First-principles data

According to r²SCAN on r²SCAN+rVV10 geometries, a surface Ti atom (bonded to 5 N, and to F of the adsorbate; 0.1 Å below the adsorbate-free surface's top heavy atom; one of 4 alike) beside intact adsorbed HfF4 on bare TiN (100) substrate (surface coverage 0.86 nm⁻²) has a Bader charge on Ti in the ground state of 1.84 e and a Bader charge on core-ionised Ti, counting the hole's positive charge of 1.47 e.
At the r²SCAN+rVV10 level, the etch step (*O)3Si(CH3) + HCl(g) → (*O)3SiCl + CH4(g) (HCl replacing CH3) on amorphous SiO2 with 4.1 Si-CH3 per nm² (at the Si that starts bonded to O at 1.61, O at 1.64, O at 1.66 and C at 1.84 Å, whose 1.84 Å bond breaks, 1.45 nm² cell) (remark: this method missed its lab check on barriers; may include the release of crowding strain; one patch of a glass that a learned potential made; one site of one small amorphous model) shows an activation energy from the adsorbed state of 2.16 eV, a TS energy relative to isolated reactants of 1.79 eV and an E(TS) − E(adsorbed products) of 3.01 eV.
At the hybrid DFT (HSE06) level, Sn on B's site beside Cl on N's site in free-standing monolayer h-BN shows a stable charge state at midgap Fermi level of 0.00 e, a largest stable q (signed) of 1 e and a lower limit of the stable charge-state range of -1 e.
At the RPBE level, Cu self-diffusion along the Σ9 (221)[1-10] symmetric tilt grain boundary in fcc Cu (remark: the same calculation in r2SCAN missed its lab check) shows an E_f(V_Cu) of 0.56 eV and a formation energy of the Cu self-interstitial atom (SIA) of 0.85 eV.
According to HSE06 ΔSCF on r²SCAN geometries, an O atom (neighbours Zn at 1.98 Å (which has 4 O), Zn at 2.00 Å (5 O), In at 2.07 Å (5 O), In at 2.29 Å (4 O); 2.69 Å from the defect) at interstitial H (charge -1; as H on metal; nearest metals In at 1.8 Å, In at 2.9 Å, Zn at 3.3 Å, In at 3.4 Å and Zn at 3.5 Å) in low-density a-InGaZnO₄ model with ρ = 5.24 g·cm⁻³ (remark: not checked against measurements; a learned potential made the glass; usually not the lowest form at this charge; without the cell's charged background, about 0.2 eV higher per unit of positive charge) has an O 1s chemical shift in binding energy, referenced to the average of all O sites in the defect-free film of -0.51 eV.
At the RPBE//rev-vdW-DF2 level, the reaction CH3O* → HCHO* + H* on Rh(111) (remark: not checked against measurements) shows a ΔEr (each adsorbed species calculated separately) of -0.02 eV.
According to HSEsol, a defect pair of a H interstitial and N replacing O (Hᵢ–N(O)) in α-Al₂O₃ (ground-state configuration in each charge state) (remark: the pair may not be bound; not checked against measurements) has a (0/-2) level relative to the valence band maximum of 6.95 eV, a ∂(ε(0/-2) − E_VBM)/∂P of 17 meV/GPa and a pressure derivative of the (0/-2) level depth below the conduction-band minimum of 33 meV/GPa.
According to PBE0-D3(BJ)//ωB97X-D3(BJ), the gas-phase dissociation NiI(NH2) → NiI + NH2 (remark: not checked against measurements) has a dissociation energy at 0 K of 2.90 eV.